Simulation summary

[LAK on r2SCAN geometries] R3m InGaZnO4 with Nb substituted for 6.25% of the Ga atoms (7.7×10²⁰ cm⁻³), crystalline, Ga and Zn in distinct layers, ordered neutral dopants, lattice constants fixed at pristine r2SCAN values, dopant site symmetry m, SOC neglected (remark: the same calculation in HSE06 missed its lab check; another form is close in energy, and other methods may prefer it): calculated host band gap change from the same number of free electrons alone (jellium countercharge, no dopant atoms) = 0.010 eV, optical band gap widening (undoped host, same electron concentration, jellium background) = 0.990 eV, Drude effective mass of the pure host with as many conduction electrons on a homogeneous positive background = 0.393 mₑ, unscreened plasma frequency of the undoped host with the same number of electrons in a jellium background = 1.64 eV
[DFT-HSE06] InGaZnO4 (space group P2/m), Ga on Zn's site next to Zn on Ga's site, Ga and Zn ordered in rows, charge +1, spin 1/2, about C1 symmetry, nucleus: Zn with 4 O at 1.95 to 2.04 Å, 2.04 Å from the atom with the most spin (remark: the isotropic part lacks core polarization): smallest-magnitude principal value of the ⁶⁷Zn hyperfine tensor = -13.0 MHz, intermediate-magnitude principal value of the ⁶⁷Zn hyperfine tensor = -13.8 MHz, ⁶⁷Zn principal hyperfine coupling constant (largest in magnitude) = -16.5 MHz
[rev-vdW-DF2//r2SCAN+rVV10] Cu(111) + 9.1 S/nm² (adsorbed on the bare surface), reaction 1/2 S2(g) → S(surface), in-plane supercell area: 0.66 nm2 (remark: r2SCAN+rVV10 missed its lab check; a rebuilt layer, which a real surface needn't reach): mean energy of reaction for building up this coverage from zero = -1.65 eV, mean energy change of the reaction on going from 6.1 nm⁻² to this coverage = -1.12 eV
[r2SCAN + transition-state theory with r2SCAN vibrations] the Al adatom on Al-terminated C15 Al2Lu(111), ideal cut, lowest-energy termination (remark: this method missed its lab check on pure metals' adatoms; uses lower magnetic states in which it wasn't relaxed): log10 of the defect diffusion coefficient in cm²/s at 300 °C = -9.5, lg(δD) for surface mass transport, δD in cm³/s, T = 100 °C, stoichiometric crystal = -33.8, lg(δD) for surface mass transport, δD in cm³/s, T = 300 °C, stoichiometric crystal = -25.3, lg(δD) for surface mass transport, δD in cm³/s, T = 400 °C, stoichiometric crystal = -22.9